First-principles data

Zr3ScC2 in #10; r²SCAN; shear modulus G 72 GPa; Young's modulus 180 GPa